Calculated properties

* clean TiN(100), surface Ti atom (bonded to 5 N, and to N of the adsorbate; level with the adsorbate-free surface's top heavy atom; one of 2 alike) beside the adsorbed product of the step SiH(NMe2)3 → SiH(NMe2)2* + NMe2*, adsorption density 0.86 nm⁻²: r²SCAN on r²SCAN+rVV10 geometries (remark: the program warned about the relaxation's electronic state; the product may have lower forms) ground-state q_Bader(Ti) 1.90 e, atoms-in-molecules (AIM) charge on Ti with the core vacancy present and its charge counted 1.52 e, range (max − min) of Ti 2p3/2 shifts over like atoms in the initial-state approximation 0.12 eV
* α-quartz silicon(IV) oxide, pair made of substitutional S on the O site and substitutional C on the O site (SO–CO), charge +1, spin 1/2, about C1 symmetry, nucleus: O with 2 Si at 1.61 to 1.62 Å, 2.69 Å from the atom with the most spin: HSE06 hybrid DFT net p-electron spin within the atom's projector augmented-wave sphere 0.021 electrons
* gaseous SbI3, name: antimony triiodide: binary-encounter-Bethe (BEB) theory on G0W0 levels//ωB97X-D3(BJ) (remark: not checked against measurements) total ionisation cross section σ_ion for 70 eV electrons 21.1 Å², total ionisation cross section σ_ion for 100 eV electrons 19.0 Å², total ionisation cross section σ_ion for 200 eV electrons 13.5 Å², total ionisation cross section σ_ion for 500 eV electrons 7.28 Å², total ionisation cross section σ_ion for 1000 eV electrons 4.26 Å²
* the aqueous cleavage of the Si-N bond of SiF3-NHSi(NH2)3 (a cluster model of silicon nitride) by OH⁻, 3 further explicit waters, etchant at 1 mol/L, associative path: ωB97M-V/SMD//B3LYP-D4 (remark: this method missed its lab check; ωB97M-V's Si-N barriers are far below those from measured etch rates) ΔE‡_elec(gas) contribution to ΔG‡ (25 °C) 84.8 kJ mol⁻¹, continuum solvation contribution to the Gibbs energy of activation at 25 °C -16.0 kJ mol⁻¹, zero-point vibrational energy (ZPVE) contribution to the Gibbs energy of activation at 25 °C -11.2 kJ mol⁻¹, thermal correction to ΔH‡ at 25 °C (ZPE not included) -3.2 kJ mol⁻¹, −TΔS‡ at 25 °C 9.3 kJ mol⁻¹
* the reaction CH3CH(CH3)OH* → CH3CH(CH3)O* + H* on Rh(111) precovered with 9.9 F per nm², 1.01 nm² cell: optB88-vdW//rev-vdW-DF2 (remark: the same calculation in rev-vdW-DF2 missed its lab check on clean surfaces' barriers; any barrier to entering the layer is left out) transition-state energy referenced to the vapour-phase reactant 0.08 eV
* ordered In0.5Ga0.5As, recoiling Ga atom, CuAu-ordered zinc blende, PKA bonded to 4 As, 144-atom supercell, 0 K, recoil ≈3° off [100], 51° from the nearest bond direction, impact parameter 1.9 Å to the As atom 4.5 Å ahead, single trajectory at E_PKA = 17.2 eV: r²SCAN molecular dynamics t(E_pot,max) 193.7 fs, distance between the recoiling atom and its original site at the time of maximum PE 4.73 angstrom, minimum As–As distance reached in the cell 2.97 angstrom, closest approach between any arsenic atom and any gallium atom in the cell 2.02 angstrom, closest approach between any arsenic atom and any indium atom in the cell 2.28 angstrom, minimum Ga–Ga distance reached in the cell 1.95 angstrom
* beta-trisilicon tetranitride (P6_3/m), pair made of substitutional Mg on the Si site and substitutional Al on the Si site (MgSi–AlSi), charge 0, spin 1/2, about C1 symmetry, nucleus: N with 2 Si at 1.63 to 1.66 Å and 1 Mg at 1.92 Å, 3.07 Å from the atom with the most spin: HSE06 hybrid DFT ¹⁴N Fermi contact hyperfine constant 2.64 MHz, dipolar hyperfine coupling T of ¹⁴N (A∥ = A_iso + 2T) 1.72 MHz, e²Qq/h (¹⁴N) 1.37 MHz, EFG asymmetry parameter η 0.65, Voronoi spin population of the atom 0.031 electrons, site-projected net spin of s character (PAW sphere) 0.001 electrons
* a-Ga-Zn-O (cation ratio Ga:Zn = 1:2), O atom (bonded to 2 Ga and 2 Zn; 2.74 Å from the defect) at an O vacancy (charge 0; the missing O was bonded to 1 Ga and 3 Zn; nearest metals Ga at 1.4 Å, Zn at 1.6 Å, Zn at 2.2 Å, Zn at 2.3 Å and Zn at 3.2 Å): r2SCAN meta-GGA (remark: not checked against measurements; a learned potential made the glass; with the core hole its sign may differ) initial-state chemical shift of the O 1s binding energy from its mean in the defect-free film -0.09 eV, initial-state contribution to the O 1s binding energy shift, referenced to the same atom with no defect present -0.21 eV
* NiCl2* dissociating to NiCl* and Cl* on δ-Ni2Si(100) (b < a < c), Ni-terminated and precovered with 22.9 Ni/nm², 1.05 nm² surface supercell: r²SCAN+rVV10//rev-vdW-DF2 (remark: this method puts whole depositions too far uphill; a bond is so stretched that an adsorbate may be little more than its pieces; may include the slab's own magnetism; an adsorbed state may be short-lived; it may split as it lands) ΔE of reaction with adsorbates at infinite separation -0.10 eV
* ordered Hf0.5Zr0.5O2 (Pc), pair made of substitutional Y on the Zr site and substitutional Mg on the Hf site (YZr–MgHf), polar orthorhombic phase, Hf and Zr in alternate (001) planes, charge -1, atom: Mg with 6 O at 1.99 to 2.22 Å, part of the defect: HSE06 ΔSCF on r²SCAN geometries (remark: such values missed their lab check, which had only other elements; the frozen core may make Mg's shifts 10 to 20% too large) Mg 2p BE shift referenced to the magnesium-on-hafnium defect with charge -2 0.18 eV
* β-gallium sesquioxide, pair made of substitutional N on the O site and substitutional Li on the Ga site (NO–LiGa), charge +2, spin 1/2, on the Ga site with 4 O at a mean 1.84 Å and the O site with 3 Ga at a mean 1.87 Å, about C1 symmetry, nucleus: O with 4 Ga at 1.88 to 2.10 Å, 3.63 Å from the atom with the most spin: PBEsol on HSE06 geometries ¹⁷O isotropic hyperfine coupling constant -9.80 MHz, ¹⁷O dipolar hyperfine coupling T (A∥ = a_iso + 2T) -1.47 MHz, ¹⁷O nuclear quadrupole coupling e²Qq/h -2.45 MHz, Voronoi spin population of the atom 0.009 electrons
* reaction Ni(Me-amd)2(g) + 8 O3(g) → Ni(s) + 4 CO2(g) + 4 HCN(g) + 7 H2(g) + 8 O2(g), Me-amd: N,N'-dimethylacetamidinate: RPBE//rev-vdW-DF2 (remark: this method missed its lab check, putting depositions too far uphill) ZPE-uncorrected reaction energy (electronic energies only) -21.94 eV, Gibbs reaction energy at 200 °C, all gases at 1 bar each -32.55 eV, Gibbs reaction energy at 300 °C, all gases at 1 bar each -34.44 eV, Gibbs reaction energy at 400 °C, all gases at 1 bar each -36.33 eV